Simulation summary

When the Cr<sub>Al</sub> defect in sapphire (aluminium oxide) (charge +1, spin 1, about C1 symmetry, nucleus: Al with 6 O at 1.83 to 2.01 Å, 2.83 Å from the atom with the most spin, mean of 2 alike) is calculated with DD-PBE0 on HSE06 geometries (remark: the sign means little, as η is near 1), the ²⁷Al C<sub>Q</sub> is -2.27 MHz.
When Ge<sub>Al</sub>-V<sub>N</sub> in wurtzite aluminium nitride (charge -1, spin 1/2, about Cs symmetry, nucleus: Al with 4 N at 1.86 to 1.90 Å, 5.27 Å from the atom with the most spin, mean of 2 alike) is calculated with HSE06 (remark: this charge is never the stable one; the sign means little, as η is near 1), the ²⁷Al C<sub>Q</sub> is 2.27 MHz and the η<sub>Q</sub> is 0.97.
When Al<sub>B</sub>-Be<sub>B</sub> in h-boron nitride (at the measured lattice, charge 0, spin 1/2, about C1 symmetry, nucleus: Al with 4 N at 1.75 to 2.03 Å, part of the defect, 1.79 Å from the atom with the most spin) is calculated with r2SCAN on HSE06 geometries (remark: the sign means little, as η is near 1), the ²⁷Al C<sub>Q</sub> is -12.3 MHz.
We ran r2SCAN on HSE06 geometries on Al<sub>Hf</sub>-N<sub>O</sub> in HfZrO<sub>4</sub> (hafnium zirconate) (Pc, No. 7) (polar orthorhombic phase, Hf and Zr in alternate (001) planes, charge +1, spin 1/2, on the O site with 2 Hf and 1 Zr at a mean 2.11 Å, about C1 symmetry, nucleus: Al with 4 O at 1.81 to 2.00 Å and 1 N at 1.93 Å, part of the defect, 1.93 Å from the atom with the most spin) and found that its ²⁷Al C<sub>Q</sub> is -9.48 MHz and its spin density integrated over the atom's Voronoi cell is -0.006 electrons.
When Al<sub>Si</sub>-B<sub>Si</sub> in Si<sub>2</sub>N<sub>2</sub>O (disilicon dinitride oxide) (Cmc2<sub>1</sub>, No. 36) (charge 0, spin 1, about C1 symmetry, nucleus: Al with 1 O at 1.70 Å and 3 N at 1.81 to 1.93 Å, part of the defect, 1.93 Å from the atom with the most spin) is calculated with PBEsol on HSE06 geometries, the ²⁷Al C<sub>Q</sub> is 8.63 MHz and the spin density integrated over the atom's Voronoi cell is 0.001 electrons.
We ran r2SCAN on HSE06 geometries on Al<sub>Si</sub>-Ti<sub>Si</sub> in β-trisilicon tetranitride (charge 0, spin 1/2, about C1 symmetry, nucleus: Al with 4 N at 1.81 to 1.90 Å, part of the defect, 1.9 Å from the atom with the most spin) and found that its ²⁷Al C<sub>Q</sub> is 6.92 MHz and its spin density integrated over the atom's Voronoi cell is -0.003 electrons.